Simulation summary

compound; case; method; remark; result
non-crystalline In–Ga–Zn oxide with [In]:[Ga]:[Zn] = 3:1:1; "O atom (bonded to 3 In and 1 Ga; 2.72 Å from the defect) at an O vacancy holding two H (charge 0; as two H on metals; the missing O was bonded to 4 In; nearest metals In at 2.1 Å, In at 2.2 Å, In at 2.4 Å, In at 2.6 Å and In at 3.8 Å)"; LAK on r2SCAN geometries; "such values missed their lab check; a learned potential made the glass; the structure isn't a minimum in HSE06"; quadrupole coupling C_Q of ¹⁷O 1.49 MHz
m-HfO₂; Ca substituting for Hf complexed with W substituting for Hf, charge +1, spin 1/2, about C1 symmetry, nucleus: Ca with 7 O at 2.22 to 2.43 Å, part of the defect, 2.27 Å from the atom with the most spin; HSE; "this charge is never the stable one; the isotropic part lacks core polarization"; "isotropic ⁴³Ca hyperfine coupling a 0.69 MHz; axial ⁴³Ca hyperfine coupling b (A∥ = a + 2b) -0.56 MHz"